Computed values

r2SCAN+rVV10 gives K2Ag2HgCl6 (space group C2/m) an electron occupation of the 3p subshell per chlorine atom of 5.6 and a centre of gravity of the occupied Cl 3p states with respect to the top of the valence band of -2.48 eV.